tungsten selenide WSe₂, knocked-on selenium atom, 2H, bonded to 3 W, 150-atom periodic cell, 0 K, lattice optimised with r2SCAN+rVV10, four-index PKA direction [-1 0.04 0.96 0.42], 4° from the closest bond, path 0.2 Å from the W atom lying 2.5 Å ahead
functional: r²SCAN molecular dynamics
remark: not checked against measurements
displacement threshold Td for residual damage of any type: 34.2 eV
TDE for Frenkel pair production (PKA or any other atom): 34.2 eV

tungsten sulfide WS₂, knocked-on sulfur atom, 2H, 3-fold W-coordinated PKA, 150 atoms, T = 0 K, r2SCAN+rVV10 lattice constants, PKA direction [0.8 -1 0.2 -0.14] at 60° to a bond, impact parameter 1.4 Å on the S atom 2.8 Å ahead
functional: r²SCAN molecular dynamics
remark: not checked against measurements
displacement threshold Td for residual damage of any type: 13.7 eV
TDE for Frenkel pair production (PKA or any other atom): 13.7 eV